CsThCuPo3 [Cmcm, orthorhombic], (001) slab by r2SCAN+rVV10 -> surface energy per unit area 0.43 J m-2
MgMnGa2N4 [Pmn21, orthorhombic], (210) slab by r2SCAN meta-GGA -> surface energy per unit area 1.39 J m-2
GeNbSe [C2/m, monoclinic], (20-1) slab by r2SCAN+rVV10 -> surface energy per unit area 0.74 J m-2
ThPdSn [F-43m, cubic], (110) slab by r2SCAN meta-GGA -> surface energy per unit area 1.43 J m-2
Ti2WAl [Fm-3m, cubic], (310) slab by r2SCAN meta-GGA -> surface energy per unit area 2.53 J m-2
MgZnGaS3Cl [P2/c, monoclinic], (100) slab by r2SCAN meta-GGA -> surface energy per unit area 0.04 J m-2
MnAuS2 [R-3m], (01-12) surface by r2SCAN meta-GGA -> surface energy per unit area 0.33 J m-2
ZnInGeAs3 [Cm], (20-1) surface by r2SCAN+rVV10 -> surface energy per unit area 0.81 J m-2
BaSrCaH4Br2 [P4/nmm, tetragonal], (112) slab by r2SCAN meta-GGA -> surface energy per unit area 0.41 J m-2
RhCuZn2Sb2 [I-42d, tetragonal], (103) slab by r2SCAN+rVV10 -> surface energy per unit area 1.16 J m-2
NBT [I4mm, tetragonal], (100) slab by r2SCAN meta-GGA -> surface energy per unit area 1.16 J m-2
InBr [Cmcm], (131) surface by r2SCAN+rVV10 -> surface energy per unit area 0.25 J m-2